Simulation summary

Calculations on an O atom (bonded to 1 In, 1 Ga and 2 Zn; 3.25 Å from the defect) at an O vacancy (charge +2; the missing O was bonded to 2 In, 1 Ga and 1 Zn; nearest metals In at 2.3 Å, Zn at 2.4 Å, In at 2.4 Å, Ga at 2.7 Å and Zn at 3.2 Å) in a-InGaZnO$_{4}$ model prepared by cooling at 3 K/ps with DFT (r2SCAN) (remark: such values missed their lab check; a learned potential made the glass) yield a ¹⁷O quadrupole coupling constant (C_Q) of 1.28 MHz and an EFG tensor asymmetry of 0.73.